DFT results

Cu3AgZn4 (Im-3m) was studied in r2SCAN meta-GGA, where its magnetic moment per atom equals 0.00 μB per atom.
Within r²SCAN+U, rhombohedral CsLi2MnO4 (R3m) (remark: the magnetic order is undecided) is found to have a magnetic moment per atom of 0.00 μB per atom.
monoclinic NaOs2Cl6 (C2/m) was studied in r2SCAN meta-GGA, where its magnetic moment per atom equals 0.00 μB per atom.
Within r²SCAN+U, Co4F15 (P2/m) (remark: the magnetic order is undecided) is found to have a magnetic moment per atom of 0.00 μB per atom.
Within DFT (PBE), rhombohedral CaLa2O4 (R-3m) is found to have a magnetic moment per atom of 0.00 μB per atom.
monoclinic ScInS3 (C2/m) was studied in r2SCAN meta-GGA, where its magnetic moment per atom equals 0.00 μB per atom.
Within HSE06+D3, orthorhombic LaOSe (Cmce) is found to have a magnetic moment per atom of 0.00 μB per atom.
Within optB86b-vdW, tetragonal Ag2NO3 (I-42m) is found to have a magnetic moment per atom of 0.00 μB per atom.
Within r2SCAN meta-GGA, wurtzite manganese(II) telluride (P63mc) is found to have a magnetic moment per atom of 0.00 μB per atom.
monoclinic (C2H10N2)(Br2)Br2 (C2/c) was studied in r²SCAN+rVV10, where its magnetic moment per atom equals 0.00 μB per atom.
orthorhombic LiHf2N3 (Cmcm) was studied in r2SCAN meta-GGA, where its magnetic moment per atom equals 0.00 μB per atom.
Within r2SCAN meta-GGA, YMnFeSi2 (I-4m2) is found to have a magnetic moment per atom of 0.00 μB per atom.
orthorhombic Rb2PtAs2 (Cmcm) was studied in HSE06 hybrid DFT, where its magnetic moment per atom equals 0.00 μB per atom.
Within r2SCAN meta-GGA, monoclinic LiSbSiO5 (C2/c) is found to have a magnetic moment per atom of 0.00 μB per atom.
Within r2SCAN meta-GGA, monoclinic LiAgGaF6 (C2/c) is found to have a magnetic moment per atom of 0.00 μB per atom.
K2SrGe4 (R3m) was studied in HSE06 hybrid DFT, where its magnetic moment per atom equals 0.00 μB per atom.
Within DFT (PBE), tetragonal KMnO4 (potassium manganate(VII)) (P-4) is found to have a magnetic moment per atom of 0.00 μB per atom.
Within r²SCAN+rVV10, RbV2HTe2 (P4/mmm) is found to have a magnetic moment per atom of 0.00 μB per atom.
Within r2SCAN meta-GGA, tetragonal Mg3Ti6C2N7 (I41/a) is found to have a magnetic moment per atom of 0.00 μB per atom.
Within r2SCAN meta-GGA, tetragonal NaMn2HS2 (I4mm) is found to have a magnetic moment per atom of 0.00 μB per atom.
Within r2SCAN meta-GGA, Ba3In2W2O12 (P-4m2) is found to have a magnetic moment per atom of 0.00 μB per atom.
rhombohedral Li5Te2I (R3m) was studied in HSEsol, where its magnetic moment per atom equals 0.00 μB per atom.
Within r2SCAN meta-GGA, orthorhombic Ca3Pt2Cu2Si4 (Immm) is found to have a magnetic moment per atom of 0.00 μB per atom.
Within r2SCAN meta-GGA, tetragonal K2Pu3O10 (I4/mmm) (remark: the magnetic order is undecided) is found to have a magnetic moment per atom of 0.40 μB per atom.